Compound; Space group; System; Method; Remark; Result
reaction SiCl4* → SiCl3* + Cl* on Ru/Si-terminated CsCl-type RuSi(110) with 3.1 PF3 per nm² preadsorbed; -; supercell area of 0.97 nm²; rev-vdW-DF2; DFT didn't follow the whole path; "Cl-Si distance in the transition state (breaking bond) 2.19 Å; magnitude of the transition state's imaginary frequency (rigid slab) 117 cm-1; net Bader charge on the adsorbate in the transition state -0.19 e; zero-point correction to the forward barrier -0.03 eV"
Mo(110) with no preadsorbed species; -; "band of the in-plane vibration of H bonded to three Mo (the lower in wavenumber of 2 such; one mode per cell) at the reacting site after the step H2O → OH* + H* (H2O dissociates at a bond to H), 1.1 nm² surface cell"; rev-vdW-DF2; "such values missed their lab check in r2SCAN+rVV10; the product may have lower forms"; harmonic wavenumber 704 cm-1
thermal Ir ALD on Ir(211) with [Ir(hfac)(CO)2] as precursor and H2O as co-reactant; -; doses: 10 Pa for 2 s then 100 Pa for 10 s, with 5 s purges, hfac: hexafluoroacetylacetonate; a mean-field microkinetic model on r²SCAN+rVV10//rev-vdW-DF2 (worse than guessing on published processes); "this model missed its lab check; every site acts as a step edge in the model; the precursor already loosens a ligand as it lands; the model has no sink for the precursor's carbon, so any that stays limits growth"; lowest temperature of the ALD window (scanned from 50 to 400 °C) 250 °C
HfO2(001) (monoclinic, hydroxylated, 7.6 bridging OH/nm²); -; "band of the bend of OH bonded to two Hf (the highest in wavenumber of 3 such; one mode per cell) at the reacting site before the step O-H* + O-HfCl3* → (O)2HfCl2* + HCl (earlier: HfCl4 binds at O-H and loses Cl as HCl; one surface proton had also moved), 1.1 nm² surface cell"; PBEsol; such values missed their lab check in r2SCAN+rVV10; harmonic wavenumber 1158 cm-1
isolated Ni adatom on Ru(0001) under 3% biaxial tensile strain; -; -; RPBE; not checked against measurements; hopping diffusion barrier in the easiest direction 0.357 eV
SiMe3Cl adsorbed on β-Si3N4(10-10) with 4.5 NH2 and 4.5 NH per nm²; -; adsorbed as the whole molecule, 0.76 per square nanometre; RPBE-D3//r²SCAN+rVV10; not checked against measurements; adsorption energy (negative if bound) -0.67 eV
a shorted capacitor of polar (Pca21) Hf0.5Zr0.5O2 (001) between Mo(110) electrodes; -; 8 cation planes thick, ordered alloy, bcc Mo strained to fit the film, abrupt single-domain model, polarization counted from cubic fluorite, with Al in place of the metal of the electrode's first plane at its top interface; TASK on r²SCAN+rVV10 geometries; "not checked against measurements; an electrode reconstructed"; difference between the polarities in the two interfaces' mean electron barrier (polarized up minus down) -0.48 eV
amorphous oxide of In and Zn in the atomic ratio 1:5; -; "In atom (bonded to 5 O; 2.62 Å from the defect) at interstitial H (charge -1; as a hydroxyl; nearest metals Zn at 2.3 Å, Zn at 2.3 Å, Zn at 2.6 Å, In at 2.6 Å and In at 2.6 Å)"; r2SCAN; "not checked against measurements; a learned potential made the glass; metals trap two of the electrons, and in HSE06 such forms are almost never as stable as charge +1; without the cell's charged background, about 0.2 eV higher per unit of positive charge; with the core hole its sign may differ"; "initial-state In 1s binding-energy shift (relative to its element's mean in the defect-free film) 0.62 eV; initial-state In 1s binding-energy shift (relative to the same atom without the defect) 0.36 eV"
Ge (Fd-3m) with Zn on 0.781% of the Ge sites (3.4×10²⁰ cm⁻³); -; periodic array of neutral dopants, at the undoped r2SCAN lattice, conduction band edge taken at L; r2SCAN; the same calculation in HSE06 missed its lab check; change from spin-orbit coupling in the optical effective mass (undoped host with as many holes in rigid bands) 14 %
amorphous SiO2 with 4.1 OH per nm²; -; "etch step (*O)Si(OH)3 + H2O(g) + H2O(g) → *OH + H2O(g) + Si(OH)4(g) (H2O breaking the last Si-O back bond, with a second H2O as the proton's relay; once the site has reacted with 2 H2O), at the Si that starts bonded to O at 1.62, O at 1.63, O at 1.63 and O at 1.63 Å, whose 1.63 Å bond breaks, 1.45 nm² cell"; rev-vdW-DF2//r²SCAN+rVV10; "not checked against measurements; one patch of a glass that a learned potential made; one site of one small amorphous model; the surface is metastable, as it has a lower form"; "co-adsorption energy of both molecules before reaction (negative if bound) -1.40 eV; reaction energy (from the separated reactants to the separated products) 0.70 eV; reaction energy (from the separated reactants to the adsorbed products, before desorption) -0.96 eV; desorption energy of both gaseous products 1.66 eV"
thermal ALD of HfSi on Si-terminated HfSi(210) (axes b < c < a) from HfCp2Cl2, then SiH3N(CH3)2; -; doses: 10 Pa for 2 s then 100 Pa for 10 s, with 5 s purges; a mean-field microkinetic model on optB88-vdW//rev-vdW-DF2 (worse than guessing on published processes); "this model missed its lab check; the model has no sink for the precursor's carbon, so any that stays limits growth; no growth of HfSi, with solid SiC favoured; that may be false, as this functional puts deposition too far uphill"; "net Hf growth per cycle (100 °C) 0.00 atoms/nm²; net Si growth per cycle (100 °C) 0.00 atoms/nm²; net Hf growth per cycle (200 °C) 0.00 atoms/nm²; net Si growth per cycle (200 °C) 0.00 atoms/nm²; net Hf growth per cycle (300 °C) 0.00 atoms/nm²; net Si growth per cycle (300 °C) 0.00 atoms/nm²"
ZrB2; P6/mmm; Cd on B's site, rich limits set by the pure elements or spontaneous vacancies, ignoring other compounds; RPBE on r²SCAN geometries; "not checked against measurements; may not be converged with the cell's size"; "solution energy (Zr-rich, Cd from bulk Cd) 4.93 eV; solution energy (B-rich, Cd from bulk Cd) 6.42 eV"
surface reaction SiH3OCH(CH3)2_ads → CH3CH(CH3)O_ads + SiH3_ads at the Si/Ti-terminated (0001) surface of Ti5Si3; -; -; rev-vdW-DF2; "the program warned about an electronic state; the barrier may be too low, as DFT didn't follow the whole path; it probably has a faster way to split"; "O-Si distance in the transition state (breaking bond) 2.25 Å; magnitude of the transition state's imaginary frequency (rigid slab) 153 cm-1; net Bader charge on the adsorbate in the transition state -1.08 e; zero-point correction to the forward barrier -0.04 eV"
amorphous indium gallium zinc oxide with an atomic ratio of In:Ga:Zn = 10:1:1; -; "O atom (bonded to 4 In; 3.74 Å from the defect) at an O vacancy holding one H (charge +1; as H on metal; the missing O was bonded to 1 In, 1 Ga and 1 Zn; nearest metals Ga at 1.8 Å, Zn at 2.0 Å, In at 2.2 Å, In at 3.3 Å and In at 3.7 Å)"; LAK on r²SCAN geometries; "such values missed their lab check; a learned potential made the glass; the structure isn't a minimum in HSE06"; quadrupole coupling C_Q of ¹⁷O 2.35 MHz
SiCl2 adsorbed on Si-terminated Mo3Si(110) with 14.8 × 10¹⁴ atoms/cm² of predeposited Si; -; supercell area of 1.35 nm²; r²SCAN+rVV10//rev-vdW-DF2; "the same calculation in rev-vdW-DF2 missed its lab check on clean surfaces; an adsorbed state may be short-lived; the layer has a lower arrangement that the search missed"; "adsorption energy (negative if bound) -2.22 eV; change in adsorption energy from the clean surface (positive if weaker) 0.45 eV"
hydrolytic cleavage of the silicon–germanium bond of the SiGe model compound Si(OH)3-GeH3 facilitated by aqueous NH3; -; extra explicit waters: 3, etchant: 1 M, mechanism: associative; ωB97M-V/SMD//B3LYP-D4; "this method missed its lab check; the change with temperature is unreliable; ωB97M-V's barriers for Ge and SiGe are far above those from measured etch rates"; "Gibbs energy barrier at 80 °C (largest rise from the reactants or any minimum reached first) 69.7 kJ/mol; log10 of the Eyring rate per bond in s⁻¹ (80 °C, 1 mol/L of etchant) 2.6"
ZrS2-supported ZrSSe layer (Se-Zr-S bottom to top) in AbC AbC registry; -; anion positions in capital letters, lowest plane first, strained to remove the lattice mismatch; optB86b-vdW; not checked against measurements; "electrostatic potential step (vacuum above minus below) 12.9 mV; interlayer shear mode of rigid layers 20.7 cm-1; interlayer breathing mode of rigid layers 38.9 cm-1"
alpha-GaN; -; Li_Ga–F_i, total magnetization (μB): 1 for q = 0, 0 for q = -1; HSE06; "the same atoms are lower as another defect; such values missed their lab check"; "relaxation energy (charge 0, from the geometry of charge -1) 0.66 eV; Huang Rhys factor (charge 0, from the geometry of charge -1) 17; effective phonon energy (charge 0, along the 0/-1 configuration coordinate) 33 meV; relaxation energy (charge -1, from the geometry of charge 0) 0.79 eV; Huang Rhys factor (charge -1, from the geometry of charge 0) 18; effective phonon energy (charge -1, along the 0/-1 configuration coordinate) 39 meV"
amorphous oxide of In and Ga in the atomic ratio 1:2; -; "O atom (bonded to 2 In and 1 Ga; to 2 In and 2 Ga without the defect; 2.88 Å from the defect) at an O vacancy (charge +2; the missing O was bonded to 3 In and 1 Ga; nearest metals Ga at 2.3 Å, In at 2.3 Å, In at 2.4 Å, In at 2.7 Å and Ga at 2.9 Å)"; r2SCAN; "not checked against measurements; a learned potential made the glass; without the cell's charged background, about 0.2 eV higher per unit of positive charge; with the core hole its sign may differ"; "initial-state O 1s binding-energy shift (relative to its element's mean in the defect-free film) -0.27 eV; initial-state O 1s binding-energy shift (relative to the same atom without the defect) 0.04 eV"
a-InGaZnO4 (6.9 OH/nm²); -; "band of the Ga-O stretch of O bonded to Ga and Si (mixed with the symmetric Si-C stretch of CH3 bonded to Si; Si-O stretch of O bonded to Ga and Si; one mode per cell) at the reacting site before the step O-H* + O-SiMe2(NMe2)* → (O)2SiMe2* + HNMe2 (earlier: SiMe2(NMe2)2 binds at O-H and loses NMe2 as HNMe2), 1.2 nm² surface cell"; r²SCAN+rVV10; "not checked against measurements; one small patch, and a learned potential made the glass"; infrared intensity (per cell, field normal to the surface) 2.0 km/mol
amorphous indium gallium zinc oxide with an atomic ratio of In:Ga:Zn = 2:3:1; -; "O atom (bonded to 1 In and 2 Ga; 3.55 Å from the defect) at interstitial H (charge -1; as a hydroxyl; nearest metals Zn at 2.4 Å, Zn at 2.5 Å, In at 2.6 Å, Ga at 2.9 Å and Ga at 3.3 Å)"; LAK on r²SCAN geometries; "such values missed their lab check; a learned potential made the glass; metals trap two of the electrons, and in HSE06 such forms are almost never as stable as charge +1; includes a lasting rearrangement of the glass"; quadrupole coupling C_Q of ¹⁷O 4.04 MHz
aluminum interstitial in amorphous GeSe2; -; charge state q = +1, arithmetic mean over cells; r2SCAN; "not checked against measurements; a learned potential made the glass; the guest binds to a flaw of the glass in some cells; charge or spin leaves the guest in some cells; a lower path may be missing"; barrier to migrate 10 Å from its lowest site 2.53 eV
amorphous Ga-Zn oxide (Ga:Zn = 5:1); -; O atom (bonded to 3 Ga at 1.86 to 2.02 Å), defect-free, quenched sample 7; r2SCAN; "such values missed their lab check; a learned potential made the glass"; "quadrupole coupling C_Q of ¹⁷O 6.26 MHz; field-gradient asymmetry η 0.28"
bilayer of GaSe-type Ga2SeTe (Te-Ga-Ga-Se from the bottom) on GaSe-type Ga2SeTe (Se-Ga-Ga-Te from the bottom) in AbbA AbbA stacking; -; registry given bottom first, anions in caps; rev-vdW-DF2; "not checked against measurements; sensitive to the choice of valence shells"; "energy relative to AbbA BccB stacking 78.88 meV per unit cell; interlayer spacing between the facing atomic planes 4.189 Å"
gaseous SOF; -; name: fluorooxosulfur; binary-encounter-Bethe (BEB) theory on G0W0 levels//ωB97X-D3(BJ); this method missed its lab check; peak total electron-impact ionization cross section 5.54 Å²
hydroxylated α-Al2O3(0001) surface with 15.3 bridging OH groups per nm²; -; "Al atom (in C2H5Al; bonded to 2 C, and to 2 O of the surface) of the adsorbed product of the step O-AlMe2* + O → O-AlMe(CH2)* + OH (earlier: AlMe3 monomer binds at O-H and loses Me as CH4), coverage = 0.73/nm2"; r²SCAN+rVV10; the product may have lower forms; "shortest bond length Al-C 1.98 Å; longest bond length Al-C 1.99 Å; shortest bond length Al-O (to the surface) 1.77 Å; longest bond length Al-O (to the surface) 1.88 Å; height above the adsorbate-free surface's top heavy atom 1.4 Å"
N replacing O, plus added H, near the interface of an amorphous Al2O3 layer on amorphous In3GaZn2O8; -; depth in a-In3GaZn2O8 = 2.4 Å, relative to interface 1; HSE06; "one site in one model; the passivant doesn't stay bonded at the defect; its depth differs with its charge"; net spin moment (charge state +6) 0.00 μB
4H-SiC(0001), with one OH on each top Si atom; -; ordered monolayer of the silanetriol C12H25F3O3Si (O-H* + R-Si(OH)3 → O-Si(OH)2R* + H2O, R = 12,12,12-trifluorododecyl), surface density 4.88 molecules per nm², 2 in each cell; r²SCAN+rVV10 on rev-vdW-DF2 geometries; "not checked against measurements; on the hexagonally stacked one of this polytype's two terraces; the silanes aren't cross-linked"; reaction energy per molecule (from the uncoated surface and the gas, negative if favourable) -0.71 eV
monoclinic ZrO2; P21/c; C on O's site, on the O site with 3 Zr neighbours at a mean 2.09 Å, net spin 2 μB at charge +2 and 1 μB at charge +1, in a metastable form at charge +1; HSE06; "one charge is never the lowest (negative U); the spin is unsure; from an extrapolated curve; such barriers missed their lab check, and real ones can be far lower"; classical capture barrier from the configuration-coordinate curves (electron capture at charge +2) 0.43 eV
the reaction Ta(CH3)2(NH2)Cl2* → Ta(CH3)2Cl2* + NH2* on N-terminated ε-TaN(10-11); -; -; r²SCAN+rVV10//rev-vdW-DF2; "the same calculation in rev-vdW-DF2 missed its lab check; a bond is so stretched that an adsorbate may be little more than its pieces"; activation barrier from the adsorbed reactant 0.36 eV
cubic CdTe; F-43m; (110)[001] shear loading, all other σij = 0; r2SCAN; past the peak, where the crystal may have given way; distance between the Cd-Te neighbours that the load stretches most (at 25.8% shear strain) 2.850 Å
amorphous Ga2O3; -; "Ga atom (bonded to 5 O; 1.62 Å from the defect) at an O vacancy (charge +2; the missing O was bonded to 3 Ga; nearest metals Ga at 1.6 Å, Ga at 2.1 Å, Ga at 2.2 Å, Ga at 3.1 Å and Ga at 3.3 Å)"; LAK on r²SCAN geometries; "such values missed their lab check; a learned potential made the glass; includes a lasting rearrangement of the glass"; quadrupole coupling C_Q of ⁷¹Ga 19.9 MHz